Calculated properties

wurtzite ZnO [P63mc], F on O's site next to Na on Zn's site, charge 0, Cs symmetry by HSE06 at r2SCAN's lattice → ⟨d(Na–O)⟩ over 3 O neighbors of the defect Na 2.170 Å, ⟨d(F–Zn)⟩ over 3 Zn neighbors of the defect F 2.112 Å